r2SCAN+rVV10 run on Al2Cs2Ge2Ir8MgSc3 (I4/mmm) finished: formation energy = -0.67 eV/atom